DFT results

* Al2CuY in C2/m, tantalum substituting for yttrium (Ta_Y) (20-fold site), 1 of 9 replaced: mBEEF (remark: doubtful: it includes the strain energy of another functional's geometry) substitution energy 2.97 eV
* Ca3Ir4Si4 in I-42m, cobalt substituting for iridium (Co_Ir), 1 of 12 replaced: DFT (PBEsol) substitution energy 0.68 eV
* BaNaO6Ta2 in C2/m, nitrogen substituting for oxygen (N_O) (site 2 of 2), 1 of 18 replaced: hybrid DFT (HSE06) substitution energy 2.56 eV
* As2CuU in P4/nmm, silver substituting for copper (Ag_Cu), 1 of 8 replaced: MACE-MPA-0 (machine-learned potential) substitution energy 0.44 eV
* Ag2CuS4Sn in I-4, indium substituting for tin (In_Sn), 1 of 4 replaced: PET-MAD-S 1.6 (machine-learned potential) substitution energy 0.10 eV
* 4H-SnS2 in P63mc, I substituting for S (site 2 of 2), 1 in 16: r²SCAN+D3(BJ)-ATM substitution energy 0.71 eV
* Ba3Mg2Cu2Sb4 in P-3m1, Bi substituting for Sb (4-fold site), 1 in 16: r²SCAN+D3(BJ)-ATM substitution energy 0.47 eV
* Hf4NbS10 in C2/m, Sb substituting for S (site 3 of 5), 1 in 30: MS-B86bl (remark: doubtful: it includes the strain energy of another functional's geometry) substitution energy 2.13 eV
* NbO4V in P2/c, fluorine substituting for oxygen (F_O) (next to 2 Nb and 1 V), 1 of 16 replaced: DFT (r2SCAN) substitution energy -0.37 eV
* PtSe2, aluminum substituting for platinum (Al_Pt) in a sheet, 1 of 12 replaced: DFT (r2SCAN) substitution energy -0.48 eV
* PdAl2 in Fm-3m, Ru substituting for Al, 1 in 32: DFT (LDA) (remark: doubtful: it includes the strain energy of another functional's geometry) substitution energy 2.37 eV
* Ag8Sn in I4/mmm, lead substituting for silver (Pb_Ag) (next to 10 Ag and 2 Sn), 1 of 24 replaced: DFT (PBEsol) substitution energy 0.68 eV